Simulation summary

formula & space group & system & functional & remark & result \\
\hline
α-Al2O3 & R-3c & Te on O's site, charge 0, atom: Al with 5 O at 1.76 to 2.25 Å and 1 Te at 2.36 Å, 2.4 Å from the defect & r2SCAN ΔSCF & such values missed their lab check, which had only other elements & Al 2p XPS chemical shift relative to the defect-free host -0.61 eV; initial-state Al 2p binding-energy shift with respect to the pristine crystal -0.23 eV; final-state relaxation contribution to the Al 2p BE shift from the perfect-lattice value -0.38 eV \\
monoclinic-phase HfO₂(001) capacitor with Ti₃AlC(001) electrodes & - & Al atom (bonded to 8 Ti at 2.66 to 2.78 Å and 1 La at 3.31 Å; bonded to the added La; 0.4 Å into the electrode from the electrode's outer plane) at La on Hf's site (2.8 Å into the monoclinic HfO2(001) from the electrode's outer plane) in a stack & r2SCAN ΔSCF & atoms' shifts narrowly missed their lab check; one small model of the interface; the stack's own moments are left out; the frozen core made Al's shifts 12% off in test molecules & XPS binding-energy shift of Al 2p from the same atom's defect-free value -0.15 eV \\
wurtzite AlN & - & H in an interstitial position, charge -1, atom: Al with 1 H at 1.74 Å and 4 N at 1.91 to 1.98 Å, 1.7 Å from the defect & PBEsol ΔSCF on r2SCAN geometries & such values missed their lab check, which had only other elements & Al 2p XPS chemical shift relative to the defect-free host -0.70 eV \\
amorphous Al₂O₃ with an amorphous HfO₂ overlayer & - & Al atom (bonded to 4 O at 1.72 to 2.02 Å; 1.8 Å from the defect's centre; 1.6 Å into the amorphous Al2O3 from the interface) at an O vacancy (charge 0; 1.9 Å into the amorphous Al2O3 from the interface) in a stack & PBEsol ΔSCF on HSE06 geometries & atoms' shifts narrowly missed their lab check; one small model of the interface; the frozen core made Al's shifts 12% off in test molecules & XPS binding-energy shift of Al 2p from the same atom's defect-free value -0.66 eV; contribution of initial-state effects to the aluminum 2p XPS shift compared with the same atom without the defect -0.23 eV; final-state (screening) contribution to the Al 2p binding energy shift relative to the same atom in the defect-free structure -0.43 eV \\
amorphous Al2O3 on amorphous SiO2 & - & Al atom (bonded to 1 H at 1.62 Å and 3 O at 1.73 to 1.82 Å; bonded to the added H; 4.6 Å into the amorphous Al2O3 from the interface) at interstitial H (charge -1; 5.4 Å into the amorphous Al2O3 from the interface) in a stack & PBEsol ΔSCF on HSE06 geometries & atoms' shifts narrowly missed their lab check; one small model of the interface; includes a wider rearrangement of the stack; atoms move off their sites; the frozen core made Al's shifts 12% off in test molecules & Al 2p binding energy shift relative to the average inside the defect-free amorphous Al₂O₃ -0.87 eV; Al 2p core-level shift in the initial-state approximation, relative to the average for atoms inside the amorphous Al₂O₃ in the absence of the defect -0.74 eV; final-state term in ΔEB(Al 2p), taking the interior mean of the defect-free amorphous Al₂O₃ as zero -0.13 eV \\
amorphous In₃GaZn₂O₈ with an amorphous Al₂O₃ overlayer & - & Al atom (bonded to 4 O at 1.74 to 1.88 Å; 2.7 Å from the defect's centre; 5.0 Å into the amorphous Al2O3 from the interface) at an O vacancy with added N (charge +1; 5.2 Å into the amorphous Al2O3 from the interface) in a stack & HSE06 ΔSCF & atoms' shifts narrowly missed their lab check; one small model of the interface; includes a wider rearrangement of the stack; the frozen core made Al's shifts 12% off in test molecules & XPS binding-energy shift of Al 2p from the same atom's defect-free value 0.51 eV \\
Al₂O₃ film on the As-terminated In₀.₅Ga₀.₅As(001) substrate & - & Al atom (bonded to 5 O at 1.74 to 2.19 Å; 3.9 Å into the amorphous Al2O3 from the interface) in a stack & PBEsol ΔSCF on HSE06 geometries & atoms' shifts narrowly missed their lab check; one small model of the interface; the alloy is an ordered stand-in; the frozen core made Al's shifts 12% off in test molecules & core-level shift (CLS) of Al 2p from its mean binding energy at interior sites of the amorphous Al₂O₃ 0.35 eV; Al 2p BE shift due to initial-state effects, relative to the average BE inside the a-Al₂O₃ layer 0.48 eV; final-state screening component of the Al 2p XPS shift from the mean line in the bulk-like region of the amorphous Al₂O₃ -0.13 eV \\
Al₂O₃/GaN(0001) interface & - & Al atom (bonded to 5 O at 1.81 to 1.91 Å; 2.1 Å from the defect's centre; 1.8 Å into the amorphous Al2O3 from the interface at the Ga face (0001) of GaN) at an O vacancy (charge 0; 0.8 Å into the amorphous Al2O3 from the interface at the Ga face (0001) of GaN) in a stack & r2SCAN ΔSCF on HSE06 geometries & atoms' shifts narrowly missed their lab check; one small model of the interface; the glass has partly ordered; the frozen core made Al's shifts 12% off in test molecules & XPS binding-energy shift of Al 2p from the same atom's defect-free value 0.07 eV \\
4H-SiC(0001) with an overlayer of Al₂O₃ & - & Al atom (bonded to 4 O at 1.78 to 1.86 Å; 5.3 Å into the amorphous Al2O3 from the interface at the C face (000-1) of 4H-SiC) in a stack & HSE06 ΔSCF & atoms' shifts narrowly missed their lab check; one small model of the interface; the frozen core made Al's shifts 12% off in test molecules & core-level shift (CLS) of Al 2p from its mean binding energy at interior sites of the amorphous Al₂O₃ 0.54 eV \\
HfZrO₄ & Pc, monoclinic & Al incorporated on the Zr sublattice, polar orthorhombic phase, Hf and Zr in alternate (001) planes, charge -1, atom: Al with 6 O at 1.90 to 2.11 Å, part of the defect & r2SCAN ΔSCF & such values missed their lab check, which had only other elements & Al 2p core-level binding energy shift relative to substitutional Al on the Hf site in charge state -1 0.01 eV; initial-state contribution to the Al 2p core-level shift relative to substitutional Al on the Hf site in charge state -1 0.00 eV; final-state component of the Al 2p CLS (vs. Al_Hf with q = -1) 0.01 eV \\
amorphous InGaZnO₄ with an amorphous Al₂O₃ overlayer & - & Al atom (bonded to 3 O at 1.76 to 1.78 Å and 1 N at 1.82 Å; bonded to the added N; 0.5 Å into the amorphous Al2O3 from the interface) at an O vacancy with added NH (charge 0; 1.2 Å into the amorphous InGaZnO4 from the interface) in a stack & PBEsol ΔSCF on HSE06 geometries & atoms' shifts narrowly missed their lab check; one small model of the interface; the frozen core made Al's shifts 12% off in test molecules & XPS binding-energy shift of Al 2p from the same atom's defect-free value -0.20 eV; contribution of initial-state effects to the aluminum 2p XPS shift compared with the same atom without the defect -0.12 eV; final-state (screening) contribution to the Al 2p binding energy shift relative to the same atom in the defect-free structure -0.08 eV \\
amorphous Al2O3 on bixbyite In2O3(001) & - & Al atom (bonded to 5 O at 1.82 to 1.94 Å; 5.6 Å into the amorphous Al2O3 from the interface) in a stack & r2SCAN ΔSCF on HSE06 geometries & atoms' shifts narrowly missed their lab check; one small model of the interface; the frozen core made Al's shifts 12% off in test molecules & core-level shift (CLS) of Al 2p from its mean binding energy at interior sites of the amorphous Al₂O₃ 0.13 eV \\
Al₂SiO₅/GaN(0001) interface & - & Al atom (bonded to 5 O at 1.75 to 2.06 Å; 4.5 Å into the amorphous Al2SiO5 from the interface at the Ga face (0001) of GaN) in a stack & PBEsol ΔSCF on HSE06 geometries & atoms' shifts narrowly missed their lab check; one small model of the interface; the frozen core made Al's shifts 12% off in test molecules & core-level shift (CLS) of Al 2p from its mean binding energy at interior sites of the amorphous Al₂SiO₅ 0.32 eV; Al 2p BE shift due to initial-state effects, relative to the average BE inside the a-Al₂SiO₅ layer 0.31 eV; final-state screening component of the Al 2p XPS shift from the mean line in the bulk-like region of the amorphous Al₂SiO₅ 0.01 eV \\
InGaZnO₄ & P2/m, monoclinic & O-Al pair (Oᵢ–Al_Zn), Ga and Zn ordered in rows, charge +1, on the O site with 2 Ga at 1.89 to 1.90 Å and 2 Zn at 1.99 to 2.34 Å, atom: Al with 5 O at 1.81 to 1.91 Å, part of the defect & HSE06 ΔSCF on r2SCAN geometries & such values missed their lab check, which had only other elements & Al 2p core-level binding energy shift relative to substitutional Al on the Ga site in charge state 0 0.41 eV \\
Al₀.₅Ga₀.₅N grown pseudomorphically on GaN(0001) & - & Al atom (bonded to 4 N at 1.89 to 1.91 Å; 6.0 Å into the Al0.5Ga0.5N from the interface at the N face (000-1) of GaN) in a stack & PBEsol ΔSCF on HSE06 geometries & atoms' shifts narrowly missed their lab check; one small model of the interface; the alloy is an ordered stand-in; the frozen core made Al's shifts 12% off in test molecules & Al 2p XPS peak shift toward higher binding energy from the average position inside the Al₀.₅Ga₀.₅N -0.01 eV; Al 2p core-level shift in the initial-state approximation, referenced to the mean line inside the Al₀.₅Ga₀.₅N -0.01 eV; ΔBE(Al 2p) from final-state screening (vs. Al₀.₅Ga₀.₅N interior average) 0.00 eV \\
monoclinic ZrO₂ & P2₁/c, monoclinic & F-Al pair (F_O–Al_Zr), charge 0, on the O site with 3 Zr at 2.05 to 2.16 Å, atom: Al with 5 O at 1.84 to 2.00 Å and 1 F at 2.36 Å, part of the defect & PBEsol ΔSCF on r2SCAN geometries & such values missed their lab check, which had only other elements & Al 2p core-level binding energy shift relative to substitutional Al on the Zr site in charge state -1 0.26 eV \\